DFT results

At the DFT-r2SCAN level, Ni2YLiAs2 (space group P-3m1) shows a crystallographic density D_x of 6.59 g/cm^3, an energy relative to the most stable decomposition products of 15 meV atom⁻¹, an E_coh of 4.34 eV atom⁻¹ and a D(E_F) of 0.47 per eV per atom. According to DFT-PBE, BaW2P2 (space group Amm2) has a crystallographic density D_x of 7.57 g/cm^3, an energy relative to the most stable decomposition products of 34 meV atom⁻¹, an E_coh of 5.68 eV atom⁻¹ and a D(E_F) of 0.43 per eV per atom. At the DFT-r2SCAN level, LiMgSn4 (space group I4/mcm) shows a crystallographic density D_x of 5.77 g/cm^3, an energy relative to the most stable decomposition products of 148 meV atom⁻¹, an E_coh of 2.75 eV atom⁻¹ and a D(E_F) of 0.64 per eV per atom. At the r2SCAN+rVV10 level, rubidium tribromide (space group Cmcm) shows a crystallographic density D_x of 3.77 g/cm^3, an energy relative to the most stable decomposition products of 29 meV atom⁻¹ and an E_coh of 2.35 eV atom⁻¹. At the r2SCAN+rVV10 level, Ba3SiS (space group Pm-3m) shows a crystallographic density D_x of 3.80 g/cm^3, an energy relative to the most stable decomposition products of 365 meV atom⁻¹, an E_coh of 3.81 eV atom⁻¹ and a D(E_F) of 0.06 per eV per atom. At the DFT-r2SCAN level, orthorhombic barium lead oxide shows a crystallographic density D_x of 8.26 g/cm^3, an energy relative to the most stable decomposition products of -30 meV atom⁻¹ and an E_coh of 4.59 eV atom⁻¹. Measurements on BaPbO3 (perovskite type) find a density of 8.352 g/cm³ (X-ray cell volume). According to DFT-r2SCAN, NiCo2GdB2 (space group Cmmm) has a crystallographic density D_x of 8.98 g/cm^3, an energy relative to the most stable decomposition products of 38 meV atom⁻¹, an E_coh of 5.49 eV atom⁻¹ and a D(E_F) of 0.25 per eV per atom. According to DFT-r2SCAN, Cu2CaGe2 (space group I4/mmm) has a crystallographic density D_x of 6.02 g/cm^3, an E_coh of 3.94 eV atom⁻¹ and a D(E_F) of 0.296 per eV per atom. At the r2SCAN+rVV10 level, NbTeI (space group Cm) shows a crystallographic density D_x of 6.50 g/cm^3, an energy relative to the most stable decomposition products of 42 meV atom⁻¹ and an E_coh of 4.15 eV atom⁻¹. At the DFT-r2SCAN level, zirconium digermanide (space group Cmcm) shows a crystallographic density D_x of 7.17 g/cm^3, an energy relative to the most stable decomposition products of -43 meV atom⁻¹, an E_coh of 5.11 eV atom⁻¹ and a D(E_F) of 0.26 per eV per atom. According to DFT-r2SCAN, LiF (space group P63/mmc) has a crystallographic density D_x of 2.31 g/cm^3, an energy relative to the most stable decomposition products of 25 meV atom⁻¹ and an E_coh of 4.37 eV atom⁻¹. Experimentally, LiF (Fm-3m) has a cohesive energy of 854.33 kJ/mol, or 4.4273 eV per atom (298 K). Experimentally, LiF (phase not stated) has a density of 2.64 g/cm³ (single crystal, 4 K). According to r2SCAN+rVV10, SnBaNa2S4 (space group I-42m) has a crystallographic density D_x of 3.42 g/cm^3 and an E_coh of 3.94 eV atom⁻¹. When SnBaNa2S4 (tetragonal, I-42d) is measured, the density is 3.498 g/cm³ (single crystal, calculated from X-ray cell).